First-principles data

InGaZnO4 in the amorphous state, Ga atom (neighbours O at 1.91, 1.95, 2.06 and 2.06 Å; H at 1.57 Å; nearest metal Ga at 2.94 Å; 1.57 Å from the defect) at an O vacancy holding one H (charge +1; as H on metal; the missing O was bonded to 2 Ga and 1 Zn; nearest metals Ga at 1.9 Å, Zn at 2.4 Å, Ga at 2.9 Å, Ga at 3.0 Å and In at 3.5 Å); r²SCAN ΔSCF (remark: not checked against measurements; a learned potential made the glass; without the cell's charged background, about 0.2 eV higher per unit of positive charge); core-level Ga 2p binding-energy shift (relative to its element's mean in the defect-free film): -0.32 eV